Calculated properties

| crystal | symmetry | functional | remark | result |
|---|---|---|---|---|
| trigonal Y2Tl2C | No. 164 | r²SCAN+rVV10 | - | calculated band gap Eg 0.00 eV |
| Li2BeB | P21/m | DFT (PBE) | - | magnetic moment 0.00 μB per atom |
| orthorhombic LaAc3Ni2Pd2 | No. 25 | r2SCAN meta-GGA | - | E_form -0.51 eV/atom |
| rhombohedral InBO2 | No. 166 | r²SCAN with independent particles and HSE06's gap, where absorption reaches 1 per μm | - | absorption onset (α = 1 μm⁻¹) 1.25 eV |
| monoclinic Hg2Sb4O5Br4 | No. 14 | HSE06 hybrid DFT | - | calculated direct band gap 3.37 eV |
| cubic YMn2H6 | No. 216 | r2SCAN meta-GGA | - | maximum magnetic moment on an individual atom 4.17 μB; magnetisation μ0M 0.00 T; energy of the lowest non-ferromagnetic order relative to the ferromagnetic state -26 meV per magnetic atom |
| Cs2PdS2 | Immm | r²SCAN+rVV10 with independent particles and HSE06's gap, where absorption reaches 1 per μm | by direct transitions alone, 0.67 eV above the indirect gap | absorption onset (α = 1 μm⁻¹) 2.88 eV |
| orthorhombic ScMo2B4 | No. 71 | DFT (PBEsol) | - | mass density 6.77 g/cc; density of states at the Fermi energy 0.24 per eV per atom |